Compound  Symmetry  Method  Result
rhombohedral CoF6Pb  R-3, no. 148  LDA  density of electronic states g(E) within roughly 0.2 eV on either side of the Fermi level 0.896 states/eV per atom; spin polarisation near the Fermi level -77.33 %; largest local spin magnetic moment μ_spin 2.627 Bohr magnetons
TaVMoS6  P3m1  rVV10+SOC  density of electronic states g(E) within roughly 0.2 eV on either side of the Fermi level 0.421 states/eV per atom; largest local spin magnetic moment μ_spin 0.841 Bohr magnetons; max. abs. orbital moment on a single atom 0.001 Bohr magnetons